{"formula": "monoclinic HfO2", "sg": "P21/c", "case": "Si on Hf's site next to Ti on Hf's site, charge -1, spin 1/2, about C1 symmetry, nucleus: O with 1 Si at 1.65 Å, 1 Ti at 2.02 Å and 1 Hf at 2.08 Å, 2.02 Å from the atom with the most spin", "xc": "HSE06", "¹⁷O Fermi contact term [MHz]": 2.71, "¹⁷O anisotropic hfi parameter (A∥ − a)/2 [MHz]": -1.17, "electric quadrupole interaction constant eQV_zz/h of O-17 [MHz]": 2.03, "ηQ": 0.61, "Voronoi spin population of the atom [electrons]": 0.007, "integrated p spin density inside the atomic PAW sphere [electrons]": -0.003}
{"formula": "m-ZrO2", "case": "N-Sr pair (N_O–Sr_Zr), charge +2, spin 1/2, on the O site with 3 Zr at a mean 2.09 Å, about C1 symmetry, nucleus: O with 4 Zr at 2.13 to 2.28 Å, 2.55 Å from the atom with the most spin", "xc": "HSE06", "¹⁷O Fermi contact term [MHz]": -9.31, "¹⁷O anisotropic hfi parameter (A∥ − a)/2 [MHz]": -3.26, "electric quadrupole interaction constant eQV_zz/h of O-17 [MHz]": -1.05, "ηQ": 0.46, "Voronoi spin population of the atom [electrons]": 0.018, "s-projected spin magnetization within the atom's PAW sphere [electrons]": 0.001}
{"formula": "α-quartz SiO2", "case": "Hf-Li pair (Hf_Si–Li_i), charge 0, spin 1/2, about C2 symmetry, nucleus: O with 1 Si at 1.59 Å, 1 Li at 1.82 Å and 1 Hf at 2.04 Å, 2.04 Å from the atom with the most spin, mean of 2 alike", "xc": "HSE06", "remark": "this charge is never the stable one", "¹⁷O Fermi contact term [MHz]": -23.2, "¹⁷O anisotropic hfi parameter (A∥ − a)/2 [MHz]": -4.21, "electric quadrupole interaction constant eQV_zz/h of O-17 [MHz]": -2.96, "ηQ": 0.40, "Voronoi spin population of the atom [electrons]": 0.065, "s-projected spin magnetization within the atom's PAW sphere [electrons]": 0.002}
{"formula": "corundum (Al2O3)", "case": "Hf-vacancy pair (Hf_Al–V_O), charge -2, spin 1/2, about C1 symmetry, nucleus: O with 4 Al at 1.88 to 1.93 Å, 3.38 Å from the atom with the most spin", "xc": "HSE06", "¹⁷O Fermi contact term [MHz]": -31.0, "¹⁷O anisotropic hfi parameter (A∥ − a)/2 [MHz]": -2.94, "Voronoi spin population of the atom [electrons]": 0.028, "s-projected spin magnetization within the atom's PAW sphere [electrons]": 0.003, "integrated p spin density inside the atomic PAW sphere [electrons]": 0.013}